{"formula": "amorphous La₂Si₂O₇ network", "case": "one H2 molecule, most stable site in a single supercell, center 2.59 Å from the nearest unperturbed host atom, shortest guest–host distance d(H–O) = 2.36 Å, static", "xc": "r2SCAN+rVV10", "remark": "a learned potential made the glass", "overall charge on the molecule by Bader partitioning [e]": -0.01, "bond distance within the molecule [Å]": 0.750, "maximum displacement d_max of any glass atom [Å]": 0.11, "glass-network distortion energy ΔE_dist [eV]": 0.02}
{"formula": "bilayer of GaSe-type Ga2SeTe (Se-Ga-Ga-Te from the bottom) on ZrSe2 in AbC BccB stacking", "case": "anion positions in capital letters, lowest plane first, strained to remove the lattice mismatch", "xc": "rev-vdW-DF2", "remark": "not checked against measurements; rough, as the gap is nearly or fully closed", "valence band maximum with respect to the top-surface vacuum level [eV]": -4.957, "CBM vs. vacuum (top surface) [eV]": -4.907}
{"formula": "4H-SiC", "sg": "P6₃mc", "case": "As–Mg defect pair (AsSi–MgSi), 4H polytype, charge +1, spin 1, on the hexagonal site of Si and the quasi-cubic site of Si, about Cs symmetry, nucleus: As with 4 C at 1.87 to 1.94 Å, part of the defect, 5.0 Å from the atom with the most spin", "xc": "r2SCAN on HSE06 geometries", "remark": "the isotropic part lacks core polarization; in a test radical the isotropic part was over 25% off the all-electron value", "isotropic part of the ⁷⁵As hyperfine interaction [MHz]": 0.28, "axial component T of the As-75 hyperfine tensor (A∥ = a_iso + 2T) [MHz]": 0.62}
{"formula": "β-Si3N4(10-10) with 4.5 NH2 and 4.5 NH per nm²", "case": "etch step (*N)3SiF + HCl(g) → (*N)2SiClF + *NH (HCl breaking the Si-N back bond), 1.32 nm² cell", "xc": "RPBE//r2SCAN+rVV10", "remark": "r2SCAN+rVV10 missed its lab check on barriers; a higher saddle may lie on the way; a proton is already shared or passed in the adsorbed state", "intrinsic activation barrier (referenced to the adsorbed reactants) [eV]": 2.10}
{"formula": "zinc blende GaP", "sg": "F4̄3m", "case": "Mg–S defect pair (MgGa–SP), charge 0, atom: P with 3 Ga at 2.32 to 2.34 Å and 1 Mg at 2.45 Å, 2.5 Å from the defect", "xc": "DFT-r2SCAN", "net Bader charge on P in the ground state [e]": -1.05, "Δq_Bader(P) relative to the pristine bulk [e]": -0.25}
{"formula": "hydroxylated wurtzite ZnO(10-10), with 3.0 terminal OH, 3.0 bridging OH and 3.0 H2O per nm²", "case": "etch step *Zn + *OH + HBr(g) → *Zn-Br + H2O(g) (HBr turning OH into H2O), simulation cell of 1.34 nm²", "xc": "HSE06-D3(BJ)//r2SCAN+rVV10", "theoretical E_gap (thin slab, incl. surface states, before reaction) [eV]": 3.11, "highest occupied level of the slab relative to the vacuum level before reaction [eV]": -6.80, "vacuum-aligned LUMO level of the starting slab [eV]": -3.69, "theoretical E_g (thin slab with surface states, after the step, any gaseous product desorbed) [eV]": 3.11, "vacuum-aligned highest occupied level of the product slab, free of gaseous products [eV]": -7.16, "lowest unoccupied eigenvalue of the reacted slab, referenced to the vacuum level, with no gas-phase products present [eV]": -4.05}
{"formula": "SiHF(SiH₃)₂ + NH₂OH reaction yielding SiHF(ONH₂)(SiH₃) + SiH₄ in water", "case": "undissociated species, c = 1 mol/L, pure H2O as implicit solvent only", "xc": "PBE0-D3(BJ)/SMD//B3LYP-D4", "remark": "checked against only a few measurements", "Δ_rG(25 °C) [kJ mol⁻¹]": -78.8}
{"formula": "hydroxylated α-cristobalite SiO₂(101) with 4.9 single silanols per nm²", "case": "reaction O-Zr(MeCp)2(OMe)* + O3 → O-Zr(MeCp)(OMe)(MeCpO3)* (oxidant's insertion; following O-H* + Zr(MeCp)2Me(OMe) → O-Zr(MeCp)2(OMe)* + CH4; the grafted Zr is bonded to one O of the surface), A = 1.63 nm² per surface cell", "xc": "HSE06-D3(BJ)//r2SCAN+rVV10", "remark": "not checked against measurements", "adsorption energy before reaction, E(adsorbed) − E(separated) [eV]": -0.51, "reaction energy relative to the separated reactants [eV]": -1.05, "energy of reaction from isolated reactants to product, at the best site identified [eV]": -1.24}